First-principles data

Within PET-OMat-S (machine-learned potential), TaRhPb (F-43m) is found to have a B0 of 158 GPa.
Within PBEsol+DMFT, BaRh₂In (R3̄m) is found to have a largest long-lived d-shell local moment in the paramagnetic state of 0.112 μ_B, a max. instantaneous d moment of 1.133 μ_B and a m*/m_band of 1.210.